Calculated properties

1. OH-terminated MgO(111) (initial bridging hydroxyl density 13.1 nm⁻²) with 13.1 OH/nm² exchanged for F, surface unit cell of 0.92 nm²: r²SCAN+rVV10 (remark: from a provisional projection) arithmetic mean of the F-Mg ICOHP over added F atoms bonded to 3 Mg -1.32 eV, ICOBI-derived mean bond order of F–Mg bonds formed by added F having 3 Mg in the first coordination shell 0.11